Calculated properties

[r2SCAN] Hf9Ta3Re2 in P63/mmc: D_calc = 14.49 g/cc, energy relative to competing phases = 74 meV per atom, cohesive energy Ec = 6.97 eV per atom, density of states at the Fermi energy = 0.93 per eV per atom
[r2SCAN] Ra4Sr2Bi2O11 in C2: D_calc = 7.99 g/cc, cohesive energy Ec = 4.64 eV per atom
[r²SCAN+rVV10] Cs3FeSe3 in P-1: D_calc = 4.44 g/cc, cohesive energy Ec = 3.36 eV per atom
[r2SCAN] CuHg2GaO4 in P2/m: D_calc = 8.36 g/cc, cohesive energy Ec = 3.13 eV per atom, density of states at the Fermi energy = 0.051 per eV per atom